First-principles data

## Al₃Ga₅P₆As₂ (No. 8), C substituting for P (C_P) (site 4 of 6), site fraction 1/12
DFT-PBEsol results
substitution energy: 2.80 eV

## SnZrS₄ (No. 8), sheet, number of layers: 4
r2SCAN+D3(BJ) results
cleavage energy E_cl: 0.32 J m-2

## Al₄RuCoTaTi (No. 25)
hybrid DFT (HSE06) results
density of electronic states g(E) within roughly 0.4 eV on either side of the Fermi level: 0.446 states/eV per atom

## CuKCs₂F₆ double perovskite, S substituting for F (S_F), site fraction 1/24
DFT (r2SCAN) results
total magnetization of the cell: 9 μB
largest local magnetic moment (spin contribution): 1.223 μB